SbPS [#1] | r²SCAN+rVV10 shifted to the HSE06 gap | calculated absorption onset relative to the band gap: 0.30 eV | energy at which direct absorption first reaches 10 per micrometre: 2.21 eV | absorption coefficient at 589 nm from direct transitions: 4.7 per μm | ideal solar cell efficiency for a 0.5 μm thick absorber with direct absorption only: 20.0 %
ordered Ti3In0.5Ga0.5 [#187] | r²SCAN | average volume of titanium atoms by Bader partitioning: 14.7 Å^3 | average volume of indium atoms by Bader partitioning: 26.2 Å^3 | average volume of gallium atoms by Bader partitioning: 23.2 Å^3
YAuAs2 [#64] | r²SCAN | 4d orbital population per Y atom (occupied states): 2.1 | 5d orbital population per Au atom (occupied states): 9.7 | Au 5d-band center vs. EF (occupied states): -4.51 eV | 4s orbital population per As atom (occupied states): 1.6 | As 4s-band center vs. EF (occupied states): -10.92 eV | 4p orbital population per As atom (occupied states): 3.6
K2Ag2NiCl6 [C2/m] | r²SCAN+U+rVV10 | calculated energy band gap: 2.52 eV
Ba5Mg4Ga4 [#87] | r²SCAN | DOS(EF): 0.72 per eV per atom
CsAgCrCl6 [#5] | HSE06 | calculated energy band gap: 1.57 eV
Hf2Pd2Al [#127] | r²SCAN | Fermi-level DOS projected onto Hf 5d orbitals (per eV per Hf atom): 0.75 | Fermi-level DOS projected onto Pd 4d orbitals (per eV per Pd atom): 0.14 | Fermi-level DOS projected onto Al 3p orbitals (per eV per Al atom): 0.33
LaPuCl6 [#174] | r²SCAN+rVV10 shifted to the HSE06 gap | n(E ⊥ c) at 589 nm: 1.86 | c-axis refractive index at 589 nm: 1.91